DFT results

crystal	system	method	remark	Zn 1s BE shift (initial state only) vs. mean Zn BE of the defect-free film [eV]	Zn 1s binding energy shift in the initial-state approximation, relative to the same atom without the defect [eV]
amorphous InGaZnO4	Zn atom (bonded to 3 O and 1 H; to 4 O without the defect; 1.77 Å from the defect) at an O vacancy holding one H (charge +1; as H on metal; the missing O was bonded to 2 Ga and 1 Zn; nearest metals Ga at 1.8 Å, Zn at 2.0 Å, Ga at 2.8 Å, In at 2.9 Å and In at 3.4 Å)	r2SCAN	not checked against measurements; a learned potential made the glass; includes a lasting rearrangement of the glass; without the cell's charged background, about 0.2 eV higher per unit of positive charge; with the core hole its sign may differ	0.90	0.40